DFT results

With r2SCAN+rVV10, we obtain for the reaction Hf(NMe2)3* → Hf(NMe2)2* + NMe2* (further dissociation; following Hf(NMe2)4 → Hf(NMe2)3* + NMe2*; the grafted Hf is bonded to one N of the surface) on bare cubic TaN(100), distorted (in-plane supercell area 1.54 nm²) (remark: its electronic state is in doubt; the ideal slab's distortion is peculiar to this cell) a Bader charge of the reacting Ta atom at the transition state of 1.84 e, a Bader charge of the reacting Hf atom at the transition state of 1.73 e and a Bader charge of the reacting N atom at the transition state of -1.23 e.